At the HSE06 level, sulfur substituting for silicon with added hydrogen close to the interface between Si₃N₄ and Si(001) (3.3 Å deep in Si, measured from interface 1) (remark: one site in one model) shows a total spin magnetic moment (q = +2) of 1 Bohr magnetons and a largest local magnetic moment by Hirshfeld analysis, on Si, charge state +2 of 0.38 Bohr magnetons.
At the HSE06 level, interstitial H near the SiO₂/(001) Si interface compressed biaxially by 1.5% (z = 1.4 Å into a-SiO₂ (z = 0 at interface 1), nearest bonded atoms 1 Si at q = +1 and 1 O at q = -1) (remark: one site in one model) shows a total spin magnetic moment (q = +1) of 0.00 Bohr magnetons, a nearest-neighbor distance of the H atom, to Si, charge state +1 of 1.464 Å and an IAO-based partial atomic charge on H at total charge +1 of -0.10 e.
At the HSE06 level, W_Ga point defect close to the interface of amorphous HfO₂ on amorphous InGa₃Zn₂O₈ (0.9 Å deep in the a-InGa₃Zn₂O₈ layer measured from interface 2, bonded to 4 O) (remark: one site in one model; a charge may be bound only by the small cell) shows a total spin magnetic moment (q = -1) of 0.00 Bohr magnetons, a nearest-neighbor distance of the W atom, to O, charge state -1 of 1.799 Å and an IAO-based partial atomic charge on W at total charge -1 of 1.33 e.
According to HSE06, F on N's site with added H near the interface of Si3N4 on the polar faces of GaN (3.2 Å into the GaN from its (0001) gallium-face interface with Si₃N₄ (interface 1)) (remark: one site in one model; its depth differs with its charge) has a total spin magnetic moment (q = +2) of 1 Bohr magnetons and a largest local magnetic moment by Hirshfeld analysis, on Ga, charge state +2 of 0.36 Bohr magnetons.
According to r2SCAN, a single Sn impurity in hydrogenated a-SiC with 42% H (defect charge +1, energetically preferred site of each cell, arithmetic mean over cells) (remark: the glass is a bond-switching model) has a net spin magnetization of 1 Bohr magnetons.
According to HSE06, O interstitial close to the Si(001)/HfSiO₄ interface (HfSiO₄ on the lower Si(001) face, interface 2, 0.5 Å into the Si, bonded to 3 Si for q = +2, to 2 Si for q = -2) (remark: one site in one model) has a total spin magnetic moment (q = 0) of 0.00 Bohr magnetons, a nearest-neighbor distance of the O atom, to Si, charge state 0 of 1.639 Å and an IAO-based partial atomic charge on O at total charge 0 of -0.89 e.
According to HSE06, an Al vacancy near the interface of Si₃N₄ on the polar faces of Al₀.₂₅Ga₀.₇₅N (Al₀.₂₅Ga₀.₇₅N side of interface 2, the N-face (0001̄) of Al₀.₂₅Ga₀.₇₅N facing Si₃N₄, 1.4 Å in, 4 N neighbours) (remark: one site in one model) has a total spin magnetic moment (q = -1) of 2 Bohr magnetons, a d_min(N–N) across the vacancy, q = -1 of 1.26 Å and a largest local magnetic moment by Hirshfeld analysis, on N, charge state -1 of 0.88 Bohr magnetons.
At the HSE06 level, interstitial hydrogen close to the interface of o-Hf₀.₅Zr₀.₅O₂(100) with amorphous Al₂O₃ (host a-Al₂O₃, depth from interface 1: 1.4 Å, bonded neighbors: 1 O at q = +1, 1 Hf and 1 Zr at q = -1) (remark: one site in one model; the H stays a proton, with its electrons on the stack's own atoms) shows a total spin magnetic moment (q = 0) of 1 Bohr magnetons, a nearest-neighbor distance of the H atom, to O, charge state 0 of 0.997 Å, an IAO-based partial atomic charge on H at total charge 0 of 0.39 e and a largest local magnetic moment by Hirshfeld analysis, on Zr, charge state 0 of 0.40 Bohr magnetons.
At the HSE06 level, a Ga vacancy near the interface of Al2SiO5 on GaN(0001) (1.5 Å into the GaN from interface 2, the N face, (000-1), of GaN against Al2SiO5, at a site bonded to 4 N) (remark: one site in one model; the defect moves or rebonds away from this site) shows a total spin magnetic moment (q = +1) of 0.00 Bohr magnetons and a d_min(N–N) across the vacancy, q = +1 of 1.11 Å.
According to HSE06, extra H atom at an interstitial site near the amorphous Al₂O₃/amorphous Si₃N₄ interface (z = 2.3 Å into a-Si₃N₄ (z = 0 at interface 2), nearest bonded atoms 1 N at q = +1 and 1 Si at q = -1) (remark: one site in one model) has a total spin magnetic moment (q = +1) of 0.00 Bohr magnetons, a nearest-neighbor distance of the H atom, to N, charge state +1 of 1.023 Å and an IAO-based partial atomic charge on H at total charge +1 of 0.33 e.
At the HSE06 level, an N vacancy near the interface of SiO2 on GaN(1-100) (1.7 Å into the GaN from interface 1, at a site bonded to 4 Ga) (remark: one site in one model) shows a total spin magnetic moment (q = 0) of 1 Bohr magnetons, a d_min(Ga–Ga) across the vacancy, q = 0 of 2.86 Å and a largest local magnetic moment by Hirshfeld analysis, on Ga, charge state 0 of 0.24 Bohr magnetons.
According to HSE06, H interstitial close to the Ge(001)/HfO₂ interface (0.2 Å into the amorphous HfO2 from interface 1, the upper (001) face of Ge against HfO2, bonded to 1 O at charge +1, bonded to 1 O at charge -1) (remark: one site in one model; its depth differs with its charge) has a total spin magnetic moment (q = +1) of 0.00 Bohr magnetons, a nearest-neighbor distance of the H atom, to O, charge state +1 of 0.964 Å and an IAO-based partial atomic charge on H at total charge +1 of 0.38 e.
At the HSE06 level, nitrogen on the oxygen site with added fluorine near the interface of a-Al₂O₃ on a-InGaZnO₄ (2.5 Å from interface 1 on the amorphous InGaZnO₄ side) (remark: one site in one model) shows a total spin magnetic moment (q = +3) of 1 Bohr magnetons and a largest local magnetic moment by Hirshfeld analysis, on N, charge state +3 of 0.51 Bohr magnetons.
At the HSE06 level, a near-interface V_As in a pseudomorphic In₀.₅Ga₀.₅As/InP(001) heterostructure (in the In₀.₅Ga₀.₅As, 9.6 Å away from interface 2, site bonded to 2 gallium and 2 indium atoms) (remark: one site in one model) shows a total spin magnetic moment (q = +3) of 0.00 Bohr magnetons and a d_min(In–In) across the vacancy, q = +3 of 4.98 Å.
According to HSE06, defect complex of an oxygen vacancy and an added nitrogen atom near the a-Al₂O₃/a-InGaZn₄O₇ heterointerface (1.0 Å from interface 1 on the amorphous InGaZn₄O₇ side) (remark: one site in one model) has a total spin magnetic moment (q = +4) of 1 Bohr magnetons, a nearest-neighbor distance of the N atom, to O, charge state +4 of 1.313 Å, an IAO-based partial atomic charge on N at total charge +4 of 0.13 e and a largest local magnetic moment by Hirshfeld analysis, on N, charge state +4 of 0.52 Bohr magnetons.
According to HSE06, a normal Si-Si bond close to the SiO₂/Si₀.₂₅Ge₀.₇₅(001) interface, with the Si₀.₂₅Ge₀.₇₅ relaxed (0.7 Å into the Si0.25Ge0.75 from interface 2, at a site bonded to 2 Ge + 1 O + 1 Si) (remark: one site in one model) has a total spin magnetic moment (q = 0) of 0.00 Bohr magnetons and a shortest distance across the site, Si-Si (charge state 0) of 2.44 Å.
At the HSE06 level, K interstitial close to the Si(001)/Si₄O₅N₂ interface (0.3 Å into the Si from interface 2, bonded to 1 H + 2 N + 6 O at charge +1, bonded to 1 H + 2 N + 2 O + 2 Si at charge -1) (remark: one site in one model) shows a total spin magnetic moment (q = 0) of 1 Bohr magnetons, a nearest-neighbor distance of the K atom, to O, charge state 0 of 2.569 Å, an IAO-based partial atomic charge on K at total charge 0 of 0.84 e and a largest local magnetic moment by Hirshfeld analysis, on Si, charge state 0 of 0.42 Bohr magnetons.
According to HSE06, an N vacancy with added H near the interface of SiO2 on the polar faces of Al0.25Ga0.75N (1.3 Å into the Al0.25Ga0.75N from interface 1, the metal face, (0001), of Al0.25Ga0.75N against SiO2) (remark: one site in one model) has a total spin magnetic moment (q = 0) of 0.00 Bohr magnetons, a nearest-neighbor distance of the H atom, to Ga, charge state 0 of 1.565 Å and an IAO-based partial atomic charge on H at total charge 0 of -0.15 e.
At the HSE06 level, extra O atom at an interstitial site near the amorphous HfO₂/amorphous Al₂O₃ interface (0.9 Å into the amorphous HfO2 from interface 1, bonded to 1 Hf + 1 O at charge +2, bonded to 2 Al + 1 Hf at charge -2) (remark: one site in one model) shows a total spin magnetic moment (q = 0) of 0.00 Bohr magnetons, a nearest-neighbour distance of the O atom (O–O), q = 0 of 1.454 Å and an IAO-based partial atomic charge on O at total charge 0 of -0.39 e.
At the HSE06 level, interstitial H near the Al₂O₃/In-terminated InAs(001) interface (7.1 Å into the InAs from interface 1, the upper cation-terminated (001) face of InAs against Al2O3, bonded to 1 As at charge +1, bonded to 1 In at charge -1) (remark: one site in one model; its depth differs with its charge) shows a total spin magnetic moment (q = -1) of 0.00 Bohr magnetons, a nearest-neighbor distance of the H atom, to In, charge state -1 of 1.909 Å and an IAO-based partial atomic charge on H at total charge -1 of -0.24 e.
According to HSE06, In on Al's site near the interface of amorphous Al2O3 on amorphous In3GaZn2O8 (5.3 Å into the amorphous Al2O3 from interface 1, at a site bonded to 5 O) (remark: one site in one model) has a total spin magnetic moment (q = 0) of 0.00 Bohr magnetons, a nearest-neighbor distance of the In atom, to O, charge state 0 of 1.944 Å and an IAO-based partial atomic charge on In at total charge 0 of 1.33 e.
According to HSE06, a Si dangling bond (backed by two Si and one Ge, a centre of the Pb family) with added H near the interface of SiO₂ on Si₀.₇₅Ge₀.₂₅(001) with the in-plane lattice parameter of the Si₀.₇₅Ge₀.₂₅ fixed to that of Si (0.9 angstroms inside the Si₀.₇₅Ge₀.₂₅ from interface 1) (remark: one site in one model) has a total spin magnetic moment (q = 0) of 0.00 Bohr magnetons.
At the HSE06 level, a gallium vacancy near the interface of HfO₂ with the (0001) surface of GaN (GaN side of interface 1, the Ga-face (0001) of GaN facing HfO₂, 0.9 Å in, 3 N and 1 O neighbours) (remark: one site in one model; the defect moves or rebonds away from this site) shows a total spin magnetic moment (q = +3) of 0.00 Bohr magnetons and a d_min(N–N) across the vacancy, q = +3 of 1.10 Å.
According to HSE06, W on Ga's site with added H near the interface of amorphous Al2O3 on β-Ga2O3(-201) (depth 2.3 Å in β-Ga₂O₃ (from interface 1)) (remark: one site in one model; the passivant doesn't stay bonded at the defect; its depth differs with its charge) has a total spin magnetic moment (q = +1) of 3 Bohr magnetons and a largest local magnetic moment by Hirshfeld analysis, on W, charge state +1 of 2.33 Bohr magnetons.